formula & space group & case & theory & remark & result \\
\hline
tetragonal perovskite TiPbO3 & - & -1.6% [110] uniaxial strain & PBEsol & - & hole effective mass mh* harmonically averaged over directions 0.476 m_0; energy difference ΔE with respect to the unstrained lattice 1.095 meV/atom; σ (uniaxial, tension positive) -2.015 GPa \\
Cd3PbS2Se2 & Cm & +2% equibiaxial strain in (100) & PBEsol & doubtful: the gap is so narrow that the bands may be inverted & hole effective mass mh* harmonically averaged over directions 0.760 m_0 \\
Ti2ZrPb3O9 & Pm & - & PBEsol & doubtful & hole effective mass mh* harmonically averaged over directions 0.508 m_0 \\
PbZrBa2O6 & P4/mmm & - & r2SCAN & doubtful & hole effective mass mh* harmonically averaged over directions 0.599 m_0 \\